Task: estimate the r2SCAN result for Mn_Zn in indium gallium zinc oxide (ZnInGaO₄) (#160) (ordered model, charge +1, 4 unpaired electrons).
Answer: distance of the manganese atom from its nominal lattice position 0.17 angstrom